First-principles data

Pt(SO4)2(H2O)2²⁻ (aq), square planar, singlet, ligand bound by 2 sulfuryl O; ligand, in any protonation state: sulfate by B3LYP-D4/C-PCM with no outer waters → length of the O–H bond to the most positive H atom 0.973 Å, vibrational ZPE 226.3 kJ/mol, platinum coordination number (CN) 4
neutral complex [Mg(C2H4NO2)(OH)(H2O)3] in water, octahedral, singlet, ligand bound by 1 amine N and 1 carboxyl O; ligand, in any protonation state: glycinate by B3LYP-D4/C-PCM with no outer waters → length of the O–H bond to the most positive H atom 0.970 Å, vibrational ZPE 404.6 kJ/mol, magnesium coordination number (CN) 6
Ca(C6H5O7)(OH)(H2O)3²⁻ (aq), distorted capped trigonal prismatic, singlet, ligand bound by 1 alcohol OH and 2 carboxyl O, protonated at coordinated alcohol O; ligand, in any protonation state: citrate by B3LYP-D4/C-PCM with no outer waters → length of the O–H bond to the most positive H atom 0.969 Å, vibrational ZPE 522.4 kJ/mol, calcium coordination number (CN) 7
aqueous [Cr(NO3)2(H2O)4]⁺, octahedral, quartet, ligand bound by 2 O; ligand, in any protonation state: nitrate by B3LYP-D4/C-PCM with no outer waters → length of the O–H bond to the most positive H atom 0.974 Å, vibrational ZPE 353.4 kJ/mol, chromium coordination number (CN) 6
Pt(C3H2O4)(OH)(H2O)⁻ (aq), square planar, singlet, ligand bound by 2 carboxyl O; ligand, in any protonation state: malonate by B3LYP-D4/C-PCM with no outer waters → length of the O–H bond to the most positive H atom 0.974 Å, vibrational ZPE 244.9 kJ/mol, platinum coordination number (CN) 4
Ge(C7H4O3)(OH)3⁻ (aq), trigonal bipyramidal, singlet, ligand bound by 1 carboxyl O and 1 phenolic O; ligand, in any protonation state: salicylate by B3LYP-D4/C-PCM with no outer waters → length of the O–H bond to the most positive H atom 0.970 Å, vibrational ZPE 364.5 kJ/mol, germanium coordination number (CN) 5
[Au(NO3)2(H2O)2]⁺(aq), square planar, singlet, ligand bound by 2 O; ligand, in any protonation state: nitrate by B3LYP-D4/C-PCM with no outer waters → length of the O–H bond to the most positive H atom 0.980 Å, vibrational ZPE 220.7 kJ/mol, gold coordination number (CN) 4
neutral complex [Te(H3SiO4)(OH)3] in water, seesaw, singlet, ligand bound by 1 O, protonated at O ×3; ligand, in any protonation state: silicate by B3LYP-D4/C-PCM with no outer waters → length of the O–H bond to the most positive H atom 0.969 Å, vibrational ZPE 228.6 kJ/mol, tellurium coordination number (CN) 4
aqueous [Y(C2H4NO2)2(H2O)4]⁺, dodecahedral, singlet, ligand bound by 2 amine N and 2 carboxyl O; ligand, in any protonation state: glycinate by B3LYP-D4/C-PCM with no outer waters → length of the O–H bond to the most positive H atom 0.970 Å, vibrational ZPE 618.9 kJ/mol, yttrium coordination number (CN) 8
neutral complex [WO(C2O4)(OH)(H2O)2] in water, distorted octahedral, doublet, ligand bound by 2 carboxyl O; ligand, in any protonation state: oxalate by B3LYP-D4/C-PCM with no outer waters → length of the O–H bond to the most positive H atom 0.974 Å, vibrational ZPE 242.5 kJ/mol, tungsten coordination number (CN) 6
neutral complex [Ru(H2PO4)2(OH)(H2O)3] in water, octahedral, doublet, ligand bound by 2 phosphoryl O, protonated at phosphoryl O ×4; ligand, in any protonation state: phosphate by B3LYP-D4/C-PCM with no outer waters → length of the O–H bond to the most positive H atom 0.974 Å, vibrational ZPE 446.8 kJ/mol, ruthenium coordination number (CN) 6
neutral complex [MoO(H2PO4)(OH)2(H2O)2] in water, distorted octahedral, doublet, ligand bound by 1 phosphoryl O, protonated at phosphoryl O ×2; ligand, in any protonation state: phosphate by B3LYP-D4/C-PCM with no outer waters → length of the O–H bond to the most positive H atom 0.974 Å, vibrational ZPE 312.1 kJ/mol, molybdenum coordination number (CN) 6
Hg(C2O4)2(H2O)2²⁻ (aq), distorted square pyramidal, singlet, ligand bound by 3 carboxyl O; ligand, in any protonation state: oxalate by B3LYP-D4/C-PCM with no outer waters → length of the O–H bond to the most positive H atom 0.971 Å, vibrational ZPE 251.3 kJ/mol, mercury coordination number (CN) 5
TiO(C2H4O2)(OH)2²⁻ (aq), distorted square pyramidal, singlet, ligand bound by 2 alcohol O; ligand, in any protonation state: ethylene glycol by B3LYP-D4/C-PCM with no outer waters → length of the O–H bond to the most positive H atom 0.968 Å, vibrational ZPE 237.0 kJ/mol, titanium coordination number (CN) 5
aqueous [Mg(C3H3O4)(H2O)4]⁺, octahedral, singlet, ligand bound by 2 carboxyl O, protonated at carboxyl O; ligand, in any protonation state: malonate by B3LYP-D4/C-PCM with no outer waters → length of the O–H bond to the most positive H atom 0.978 Å, vibrational ZPE 428.9 kJ/mol, magnesium coordination number (CN) 6
neutral complex [Sb(C2H4NO2)2(OH)(H2O)] in water, distorted pentagonal pyramidal, singlet, ligand bound by 2 amine N and 2 carboxyl O; ligand, in any protonation state: glycinate by B3LYP-D4/C-PCM with no outer waters → length of the O–H bond to the most positive H atom 0.971 Å, vibrational ZPE 463.8 kJ/mol, antimony coordination number (CN) 6
aqueous [Co(C3H4N2)(H2O)5]³⁺, octahedral, singlet, ligand bound by 1 ring N, protonated at ring N; ligand, in any protonation state: imidazole by B3LYP-D4/C-PCM with no outer waters (remark: a species may have a lower form) → length of the O–H bond to the most positive H atom 0.976 Å, vibrational ZPE 541.0 kJ/mol, cobalt coordination number (CN) 6
aqueous [Hg(C2H3N3)2(H2O)3]²⁺, distorted square pyramidal, singlet, ligand bound by 2 ring N, protonated at ring N ×2; ligand, in any protonation state: 1,2,4-triazole by B3LYP-D4/C-PCM with no outer waters (remark: a structure keeps a stray imaginary mode) → length of the O–H bond to the most positive H atom 0.971 Å, vibrational ZPE 512.0 kJ/mol, mercury coordination number (CN) 5